First-principles data

compound & space group & theory & result \\
\hline
Pd₆AuZn & #225 & PBEsol & ⟨γ⟩_Wulff 1.59 J/m²; ECS flatness 1; elongation of the crystal's equilibrium form 1; degree of sphericity of the equilibrium crystal habit 0.93; formation energy E_f of 5 nm NPs -0.003 eV atom⁻¹ \\
HgCd₃Te₄ & #115 & r²SCAN+rVV10 & ⟨γ⟩_Wulff 0.31 J/m²; surface area fraction of the dominant form on the equilibrium crystal shape 37 %; ECS flatness 1.498; elongation of the crystal's equilibrium form 1; degree of sphericity of the equilibrium crystal habit 0.88; formation energy E_f of 5 nm NPs -0.333 eV atom⁻¹ \\
Y3GaTe2 & C2/m & r²SCAN+rVV10 & ⟨γ⟩_Wulff 0.78 J/m²; surface area fraction of the dominant form on the equilibrium crystal shape 64 %; ECS flatness 1.003; elongation of the crystal's equilibrium form 1; formation energy E_f of 5 nm NPs -1.138 eV atom⁻¹ \\
Zr₈In & #63 & r²SCAN+rVV10 & ⟨γ⟩_Wulff 1.83 J/m²; ECS flatness 1.005; elongation of the crystal's equilibrium form 1.02; degree of sphericity of the equilibrium crystal habit 0.96; formation energy E_f of 5 nm NPs 0.258 eV atom⁻¹ \\
ZnAlSbTe & Pmn21 & r²SCAN+rVV10 & ⟨γ⟩_Wulff 0.54 J/m²; ECS flatness 1.44 \\
Zr₂Pd₂Ag & #139 & r2SCAN & ⟨γ⟩_Wulff 1.667 J/m²; surface area fraction of the dominant form on the equilibrium crystal shape 40 %; ECS flatness 1; elongation of the crystal's equilibrium form 1; degree of sphericity of the equilibrium crystal habit 0.94; formation energy E_f of 5 nm NPs -0.258 eV atom⁻¹ \\
Sc₃Ni₄Al & #166 & r2SCAN & ⟨γ⟩_Wulff 1.501 J/m²; ECS flatness 1.05; elongation of the crystal's equilibrium form 1; formation energy E_f of 5 nm NPs -0.339 eV atom⁻¹ \\
Sc₄InN₃ & #194 & r²SCAN+rVV10 & ⟨γ⟩_Wulff 1.86 J/m²; surface area fraction of the dominant form on the equilibrium crystal shape 44 %; ECS flatness 1; elongation of the crystal's equilibrium form 1.17; degree of sphericity of the equilibrium crystal habit 0.93; formation energy E_f of 5 nm NPs -1.626 eV atom⁻¹ \\